Computed values

Calculations on a Hf atom (bonded to 1 H at 1.97 Å and 5 O at 1.99 to 2.26 Å; bonded to the added H; 3.2 Å into the monoclinic HfO2(001) from the electrode's outer plane) at interstitial H (1.8 Å into the monoclinic HfO2(001) from the electrode's outer plane) in a stack of monoclinic HfO2(001) between TaN(001) electrodes with r2SCAN ΔSCF (remark: atoms' shifts narrowly missed their lab check; one small model of the interface; the stack has a lower, rebuilt form; a final state screened by an electron from the metal, up to 1 eV under the poorly screened one; the oxide's binding energies are probably too high) yield an EB^F(Hf 4f, solid) − EB^V(Hf 4f, HfF₄ gas) of -8.03 eV.
With LAK ΔSCF on r2SCAN geometries, we obtain for a Hf atom (bonded to 6 O at 1.97 to 2.48 Å and 1 N at 2.54 Å; bonded to the added O; 2.6 Å into the monoclinic HfO2(010) from the electrode's outer plane) at interstitial O (4.1 Å into the monoclinic HfO2(010) from the electrode's outer plane) in a stack of TiN(001)/HfO₂(010)/TiN(001) heterostructure with HfO₂ in the monoclinic phase (remark: atoms' shifts narrowly missed their lab check; one small model of the interface; the stack has a lower, rebuilt form; includes a wider rearrangement of the stack; atoms move off their sites; a final state screened by an electron from the metal, up to 1 eV under the poorly screened one; the oxide's binding energies are probably too high) an EB^F(Hf 4f, solid) − EB^V(Hf 4f, HfF₄ gas) of -8.25 eV.